DFT results

compound & symmetry & system & functional & remark & result \\
\hline
A15 SnV$_3$ & Pm-3n, cubic & - & PBEsol & - & density of states within about 0.4 eV of the Fermi level 1.377 states/eV per atom \\
ZnTiHfN & P2/m, monoclinic & 1/1 superlattice & SCAN & doubtful: it includes the strain energy of another functional's geometry & formation energy -1.10 eV per atom \\
Al$_2$Fe$_4$TiHf & P4/mmm, tetragonal & 1/1 superlattice & PBEsol & - & volume 12.5 Å³ per atom \\
Ti2W2Co2CuAg & Pm & 1 + 1 superlattice & EAM (force field) & doubtful: it relaxed to a cell whose proportions differ from the given one's by over 8% & shear modulus (Hill average) 50.69 GPa; Young's modulus (Hill average) 137.1 GPa; highest zone-centre vibration of the computed cell 308.5 cm⁻¹; Poisson's ratio (Hill average) 0.352; longitudinal speed of sound in a polycrystal 4.636 km/s; transverse speed of sound in a polycrystal 2.216 km/s \\
CdNiPtZr & F-43m, cubic & - & PBEsol & - & formation energy -0.53 eV per atom \\
AgLi$_3$H$_4$Se$_2$S$_2$ & P1, triclinic & 1/1 superlattice & optB88-vdW & - & mean electron effective mass 0.39 electron masses \\
Sc2SeSF2 & Pmm2 & 3 + 3 superlattice & HSE06 & doubtful & hole mass (harmonic mean over directions) 0.484 m_e \\
Co$_2$WRu & Pmm2, orthorhombic & 1/1 superlattice & PET-OMat-S (machine-learned potential) & - & shear modulus (Hill average) 121.4 GPa; Young's modulus (Hill average) 315.2 GPa; highest zone-centre vibration of the computed cell 255.3 cm⁻¹; Poisson's ratio (Hill average) 0.298; longitudinal speed of sound in a polycrystal 5.632 km/s; transverse speed of sound in a polycrystal 3.021 km/s \\
Zn$_3$Ni & I4/mmm, tetragonal & - & PET-OMat-S (machine-learned potential) & - & formation energy -0.17 eV per atom \\
chalcopyrite ZnSiSb$_2$ & - & - & HSE06 & - & mean electron effective mass 0.16 electron masses \\
Ni$_2$PtCoIr$_4$ & P-4m2, tetragonal & 1/1 superlattice & r2SCAN & - & density 18.25 g/cm³; mean distance to the nearest neighbour 2.605 Å; lattice constant a 3.712 Å; lattice constant c 7.529 Å; mean distance from Co to its 12 nearest neighbours 2.608 Å; mean distance from Pt to its 12 nearest neighbours 2.667 Å \\
Ti$_2$SiGe & P2$_1$/c, monoclinic & 2/2 superlattice & PBEsol+DMFT & - & largest lasting moment of a d shell in the paramagnet 0.065 μB; largest instantaneous moment of a d shell 1.643 μB; mass enhancement of the quasiparticles 1.149 \\
In$_2$SeS & - & 2D slab, parallel bilayer, S-on-Se stacking & LDA & doubtful & ionization potential 5.91 eV \\
Sc$_4$Te$_2$SeS & R3m, rhombohedral & 2/2 superlattice & PET-OMAD-S (machine-learned potential) & - & formation energy -1.56 eV per atom \\
CsHTe & P2$_1$/m, monoclinic & - & r2SCANh & - & calculated band gap 3.48 eV \\
MnAuS$_2$ & P2/c, monoclinic & - & optPBE-vdW & - & net magnetic moment 0.50 μB per atom \\